In3SbTe2 in Immm (at 0.5 GPa) was studied in r2SCAN, where its volume equals 29.1 Å³ per atom.
MgNbGa2 in P4/mmm, #123 was studied in SOGGA, where its formation energy equals -0.21 eV per atom.